Simulation summary

Compound  Space group  Method  Result
triclinic C$_{18}$H$_{14}$CuN$_{8}$  P$\bar{1}$  r2SCAN+rVV10  magnetisation 0.027 T
trigonal Am2 Cl1 O2  P$\bar{3}$m1  r2SCAN  magnetisation 1.56 T; spin polarisation at Fermi level 100 %
rhombohedral Cr1 Fe8 Sc3  R3m  r2SCAN  magnetisation 0.85 T; spin polarisation at Fermi level -64 %
monoclinic O3 Pu1 Rb2  C2/m  r2SCAN  magnetisation 0.41 T
Y4Ir3Pd  P4/mmm  r2SCAN  magnetisation 0.027 T; spin polarisation at Fermi level 3 %
rhombohedral Ce1 Cl6 Na2 Rb1  R3  r2SCAN+U  magnetisation 0.039 T
orthorhombic Co1 Ir1 Ni1 Ta1  Pmmm  r2SCAN  magnetisation 0.20 T; spin polarisation at Fermi level -55 %
monoclinic Pd1 Ru1 Y4  C2/c  r2SCAN  magnetisation 0.021 T; spin polarisation at Fermi level 6 %
monoclinic Cr1 Cu1 F6 Li1  C2/c  r2SCAN+U  magnetisation 0.25 T
VFeCo  I4mm  r2SCAN  magnetisation 0.94 T; spin polarisation at Fermi level -47 %
monoclinic Ag1 O6 Rh1 Sr2  P2$_{1}$/c  r2SCAN  magnetisation 0.35 T; spin polarisation at Fermi level -96 %
RbYbF3  Pm-3m  r2SCAN  magnetisation 0.013 T; spin polarisation at Fermi level -92 %
orthorhombic C2 Ni1 Yb1  Amm2  r2SCAN  magnetisation 0.086 T; spin polarisation at Fermi level -83 %
orthorhombic Cu1 Mg3 S8 Sn2  Imm2  r2SCAN  magnetisation 0.040 T; spin polarisation at Fermi level -82 %
MnCo4Zn  C2/m  r2SCAN  magnetisation 1.76 T; spin polarisation at Fermi level -49 %
Co3TeO8  C2/c  r2SCAN+U+rVV10  magnetisation 0.092 T
tetragonal ordered Hf$_{0.5}$Zr$_{1.5}$Cu  P4/mmm  r2SCAN  magnetisation 0.094 T; spin polarisation at Fermi level -8 %
V6PtGa  Amm2  r2SCAN  magnetisation 0.006 T; spin polarisation at Fermi level 3 %
hexagonal Al3 Fe2 La1  P6/mmm  r2SCAN  magnetisation 0.60 T; spin polarisation at Fermi level -50 %
NaSrPu2Te4  P2/m  r2SCAN+rVV10  magnetisation 0.47 T; spin polarisation at Fermi level 100 %
monoclinic Ce2 N6 Np1 U1  P2$_{1}$/c  r2SCAN  magnetisation 0.24 T; spin polarisation at Fermi level 100 %
La5In2Bi2  Cmce  r2SCAN+rVV10  magnetisation 0.037 T; spin polarisation at Fermi level 77 %
tetragonal Al1 Ni12 Ti3  P4/mmm  r2SCAN  magnetisation 0.023 T; spin polarisation at Fermi level -55 %
orthorhombic Co2 Pt3 V1  Cmmm  r2SCAN  magnetisation 0.42 T; spin polarisation at Fermi level -42 %
tetragonal Co8 In1  I4/mmm  r2SCAN  magnetisation 1.53 T; spin polarisation at Fermi level -48 %
orthorhombic K$_{2}$Co$_{3}$(SO$_{4}$)$_{3}$(OH)$_{2}$·2H$_{2}$O  Cmc2$_{1}$  r2SCAN+U  magnetisation 0.11 T
orthorhombic Mg1 Sr12 Zn5  Immm  r2SCAN  magnetisation 0.00 T; spin polarisation at Fermi level -5 %
tetragonal Ag2 Eu1 F2 Sr1 Te2  P4mm  r2SCAN  magnetisation 0.45 T
orthorhombic Cu1 F4 K2  Cmce  r2SCAN+U  magnetisation 0.11 T
monoclinic Ag1 Ge2 Y2  C2/m  r2SCAN  magnetisation 0.057 T; spin polarisation at Fermi level -37 %
tetragonal Fe1 Ge1 Hf1  P4/nmm  r2SCAN  magnetisation 0.62 T; spin polarisation at Fermi level 2 %
tetragonal Eu1 Mg3 N4 Si1  I4$_{1}$/a  r2SCAN  magnetisation 0.73 T